Computed values

We ran a learned potential, harmonic, on a structure that the potential relaxed and DFT didn't on RbYTe2 (P63/mmc) (element: Rb) and found that its wavenumber of the lowest-lying q = 0 optical phonon computed with an ML potential (negative for an unstable mode) is 32 cm⁻¹, its ML-potential frequency of the top Gamma-point phonon excluding the LO shift is 201 cm⁻¹, its MLIP-predicted frequency of the softest cell-doubling mode (negative for an unstable mode) is 20 cm⁻¹, its wavenumber of the largest imaginary mode from a machine-learned force field (written as negative, 0 if absent) is 0 cm⁻¹, its upper limit of the phonon spectrum predicted by an ML potential is 201 cm⁻¹ and its mean phonon frequency ⟨ω⟩ (MLIP) is 100 cm⁻¹.